First-principles data

Compound & System & Method & Remark & Free-surface segregation energy from a substitutional site in bulk Cu (negative if bound) (solute at its most stable site on either fracture surface) [eV] \\
\hline
Mg at a Σ = 13 (431)[-111] symmetric tilt GB in face-centred cubic Cu & one solute atom per 0.98 nm² & r2SCAN & not checked against measurements & -0.90 \\